DFT results

[PW91] SnGe (R-3m), (0001) surface, 21.2 Å film, hydrogen-capped (remark: doubtful): density of states within about 0.2 eV of the Fermi level = 0.026 states/eV per atom
[PBEsol] Li₂TaNbO₆ (R3) (remark: doubtful: it includes the strain energy of another functional's geometry): energy of mixing from LiNbO3 and LiTaO3 in the R3c structure = 2.487 meV/atom
[PBE] TiCrBr5Cl, sheet: largest spin moment on one atom = 2.859 μB
[r²SCAN+rVV10] GaAlB₂N₄ (Amm2), neutral nitrogen vacancy (V_N) (next to 2 B), 32-atom cell: net spin moment of the cell = 1 μB, largest spin moment on one atom = 0.171 μB
[PBE+D4] BAlSb₂(112̄0) surface (R3m), 8.1 Å film: electron affinity = 4.34 eV
[PBE] Ti₃NbB₄ (Pm), neutral niobium-on-titanium antisite (Nb_Ti) (site 2 of 3), under -2.4% of biaxial strain in the (010) plane (on the ordered crystal's own axes), 32-atom cell: density of states within about 0.4 eV of the Fermi level = 0.451 states/eV per atom
[PBE0] Y₃Al₂InN₆ (P31m): theoretical widest gap near the Fermi level = 2.984 eV, theoretical gap between filled and empty levels = 2.984 eV
[r2SCAN] ilmenite-type MgSnO3 (R-3), (0001) surface, 18.6 Å film: electron affinity = 2.57 eV
[PBE+D3(BJ)] WMoSSe₃ (Cm), ultrathin sheet, 1 layer: formation energy = -0.60 eV per atom
[PBEsol] Sr₂PbBaHF₇ (Pm): mean electron effective mass = 0.95 electron masses
[PBE] In₃NPAs(112̄0) surface (P3m1), 6.0 Å film (remark: doubtful: it includes the strain energy of another functional's geometry): surface energy = 0.47 J/m²
[PBEsol] Y₂AsBr₃ (P4/mmm), tin-on-arsenic substitution (Sn_As), 1 in 4: lattice constant a = 5.750 Å, lattice constant c = 5.495 Å, mean distance from the doped site to its 4 nearest neighbours = 3.060 Å, change in volume per atom = 2.352 %